Computed values

crystal	system	functional	remark	integrated s spin density within the atom's PAW sphere [electrons]	p-orbital spin population in the atom's PAW sphere [electrons]
amorphous-phase InGaZnO4	O atom (neighbours Ga at 1.87 Å (which has 3 O), In at 2.10 Å (5 O), Zn at 2.10 Å (5 O), Ga at 2.11 Å (5 O); 3.08 Å from the defect) at an O vacancy (charge +1; the missing O was bonded to 2 Ga and 1 Zn; nearest metals Ga at 1.7 Å, Zn at 1.9 Å, In at 2.8 Å, Ga at 2.8 Å and In at 3.4 Å)	HSE06 on r2SCAN geometries	a learned potential made the glass; this form is never the stable one in HSE06	0.005	0.056